diamond cubic silicon (No. 227), complex formed by a substitutional Zn impurity and an O interstitial defect (Zn_Si–O_i), total magnetic moment 0 μB for q = 0 and 1 μB for q = -1, metastable configuration at q = 0 by r²SCAN (remark: such values missed their lab check) => reorganisation energy λ for q = 0, starting at the q = -1 equilibrium geometry 0.22 eV, Huang–Rhys factor S for relaxation in charge state 0 from the geometry of charge state -1 17, effective vibrational quantum ħΩ at charge 0 along the generalized coordinate Q between charge states 0 and -1 13 meV, reorganisation energy λ for q = -1, starting at the q = 0 equilibrium geometry 0.28 eV, Huang–Rhys factor S for relaxation in charge state -1 from the geometry of charge state 0 18, effective vibrational quantum ħΩ at charge -1 along the generalized coordinate Q between charge states 0 and -1 16 meV
the gas-phase dissociative electron attachment e⁻ + MnCp(CO)2(PF3) → Mn(CO)2(PF3)⁻ + Cp by r²SCAN-D4//ωB97X-D3(BJ) (remark: not checked against measurements; the double hybrid and the other functionals disagree; a ground state's spin is unsure) => thermochemical reaction threshold ΔE(0 K) 3.05 eV
cubic boron nitride, Ag interstitial defect (Ag_i), in the lowest-energy configuration along its migration path by GGA-PBEsol (remark: not checked against measurements) => V_rel (q = +1, EF = VBM) 21.2 Å3, defect relaxation volume in charge state +1 at EF = E_CBM 21.6 Å3
Mo3Al (Pm-3n), Ni migration by the vacancy mechanism, on Mo's site, paired with a vacancy of Mo by optB86b-vdW on r²SCAN geometries (remark: not checked against measurements; an upper bound; activation energies built on it missed their lab check) => migration energy along [010] 2.82 eV, upper-bound activation energy for migration in three dimensions 2.98 eV, E_saddle,max (solute hops) − E_min (solute–vacancy pair) 1.82 eV
bare GaAs(110), O atom (bonded to H and C) of intact adsorbed hexafluoroacetylacetone (enol), coverage 0.74 per nm² by PBEsol ΔSCF on r²SCAN+rVV10 geometries (remark: its lab check passed, but had no case like this) => O 1s core-level binding energy (CLBE, from the surface's pre-adsorption vacuum level, aligned to one measured peak) 537.29 eV
non-crystalline Ga-Zn oxide of metal composition Ga:Zn = 5:1, O atom (bonded to 2 Ga and 1 Zn at 1.85 to 2.02 Å), melt-quench model no. 8, without defects by LAK on r²SCAN geometries (remark: such values missed their lab check; a learned potential made the glass) => electric quadrupole coupling constant C_Q of the O-17 nucleus 5.37 MHz
the reaction CH3OH* → CH3O* + H* on Mo/Si-terminated tetragonal MoSi2(110) by rev-vdW-DF2 (remark: this method missed its lab check) => activation energy from the adsorbed reactant 0.94 eV, TS energy vs. gas-phase reactant 0.06 eV
V_Si near the interface of Hf0.5Zr0.5O2/SiO2 on Si(001), d = 7.2 Å into Si, interface 1, upper Si (001)/SiO2, 4 Si neighbours bonded to the site, EF = VBM(Si), referenced to Si by r²SCAN (remark: one site in one model; not checked against measurements) => ΔEf, charge state -2 4.89 eV